{"compound": "Ni2Cu13", "space_group": "P-1", "system": "neutral Cu-on-Ni antisite, 30-atom cell", "method": "DFT (PBEsol)", "density of states within about 0.4 eV of the Fermi level [states/eV per atom]": 0.385}
{"compound": "tetragonal Hf2CrRh", "space_group": "P4/mmm", "method": "r2SCAN meta-GGA", "density of states within about 0.4 eV of the Fermi level [states/eV per atom]": 0.590, "spin polarisation near the Fermi level [%]": -51.64, "largest spin moment on one atom [μB]": 1.731}
{"compound": "rhombohedral UB2C", "space_group": "R-3m", "system": "phosphorus atom occupying a carbon lattice site, 1 of 6 replaced", "method": "HSE03", "density of states within about 0.4 eV of the Fermi level [states/eV per atom]": 0.290, "spin polarisation near the Fermi level [%]": 16.82, "net spin moment of the cell [μB]": 10.93, "largest spin moment on one atom [μB]": 1.637}
{"compound": "monoclinic Sn3Ge3Si", "space_group": "Cm", "system": "neutral interstitial hydrogen, 42-atom simulation cell", "method": "DFT (PBEsol)", "density of states within about 0.4 eV of the Fermi level [states/eV per atom]": 0.155}
{"compound": "orthorhombic CoNi3Al4", "space_group": "Cmmm", "system": "zinc atom occupying an aluminum lattice site, x_Zn = 12.5%", "method": "DFT-LDA", "density of states within about 0.4 eV of the Fermi level [states/eV per atom]": 0.530, "net spin moment of the cell [μB]": 0.001, "largest spin moment on one atom [μB]": 0.000, "spin polarisation near the Fermi level [%]": -0.20}
{"compound": "trigonal CV2", "space_group": "P-3m1", "system": "cadmium atom occupying a vanadium lattice site, 1 of 18 replaced", "method": "r2SCAN+SOC", "density of states within about 0.4 eV of the Fermi level [states/eV per atom]": 0.525}
{"compound": "Nb3Ru5Co2Ag2", "space_group": "Pm", "system": "neutral Nb-on-Co antisite (next to 1 Co, 4 Nb and 7 Ru), 24-atom cell", "method": "HSE06 hybrid DFT", "density of states within about 0.4 eV of the Fermi level [states/eV per atom]": 0.469, "spin polarisation near the Fermi level [%]": -6.05, "net spin moment of the cell [μB]": 5.253, "largest spin moment on one atom [μB]": 1.925}
{"compound": "hexagonal Zr2Se", "space_group": "P6_3/mmc", "system": "chlorine atom occupying a selenium lattice site, 1 of 8 replaced", "method": "MS-B86bl", "density of states within about 0.4 eV of the Fermi level [states/eV per atom]": 0.658}